With PET-MAD-S 1.6 (machine-learned potential), we obtain for Si incorporated on the Sb sublattice (Si_Sb) in CuPt-ordered InAs0.5Sb0.5 (on 1 of 7 sublattice sites) a substitution energy of 1.03 eV. Calculations on Sc substituting for Zr in cubic CoZrF6 (space group Fm-3m) (1 in 4) with PBEsol yield a substitution energy of 0.47 eV. With PBE+D3(BJ), we obtain for vanadium incorporated on the Ti sublattice in SnTiS4 (space group No. 164) (on 1 of 4 sublattice sites) a substitution energy of 1.76 eV. With SevenNet-l3i5 (machine-learned potential), we obtain for Cd incorporated on the Cr sublattice (Cd_Cr) in CuAlCr4S8 (space group No. 119) (on 1 of 8 sublattice sites) a substitution energy of 1.46 eV. With r2SCAN, we obtain for Pb incorporated on the In sublattice (Pb_In) in InGaAl2N4 (space group No. 111) (on 1 of 4 sublattice sites) (remark: doubtful: it includes the strain energy of another functional's geometry) a substitution energy of 3.25 eV. With PBE, we obtain for As incorporated on the S sublattice (As_S) in PdSeS (space group No. 14) (on 1 of 8 sublattice sites) (remark: doubtful: it includes the strain energy of another functional's geometry) a substitution energy of 0.00 eV. With optB86b-vdW, we obtain for As incorporated on the Ge sublattice (As_Ge) in ordered Si0.5Ge0.5 (space group No. 44) (1-in-16 doping, with -1% equibiaxial strain parallel to (001), a {100} plane of the underlying tetragonal lattice) (remark: doubtful: it includes the strain energy of another functional's geometry) a substitution energy of 0.38 eV. With PBEsol, we obtain for In incorporated on the Sn sublattice (In_Sn) in ordered Sn0.5Si0.5O2 (space group No. 65) (on 1 of 4 sublattice sites) a substitution energy of 2.03 eV. With PBEsol, we obtain for S incorporated on the P sublattice (S_P) in ordered AlP0.5As0.5 (space group No. 160) (on 1 of 7 sublattice sites) a substitution energy of 0.25 eV. Calculations on Cl substituting for Br in CsK3Br4 (space group Im-3m) (1 in 16) with LDA (remark: doubtful: it includes the strain energy of another functional's geometry) yield a substitution energy of -0.22 eV. With PET-OMat-S (machine-learned potential), we obtain for Sb incorporated on the Sn sublattice (Sb_Sn) in ZrNi4Sn (space group No. 216) (on 1 of 4 sublattice sites) a substitution energy of 0.33 eV. With PBE, we obtain for Bi incorporated on the Ge sublattice (Bi_Ge) in germanium(IV) nitride (space group No. 220) (on 1 of 12 sublattice sites) a substitution energy of 3.79 eV. Calculations on Sb incorporated on the Sn sublattice (Sb_Sn) in ordered Sn0.1Si0.9 (space group No. 160) (on 1 of 4 sublattice sites) with r2SCAN+rVV10 yield a substitution energy of 0.40 eV. With PBE, we obtain for In incorporated on the Cd sublattice (In_Cd) (site 1 of 2) in Cd2ZnS3 (space group No. 156) (on 1 of 8 sublattice sites) a substitution energy of 0.92 eV. Calculations on S incorporated on the N sublattice (S_N) in magnesium germanium nitride (space group No. 166) (on 1 of 14 sublattice sites) with PBEsol (remark: doubtful) yield a substitution energy of 2.67 eV. With PBEsol, we obtain for Ni substituting for Cu in CuIrAl (space group Pmmm) (1 in 8) a substitution energy of 0.34 eV.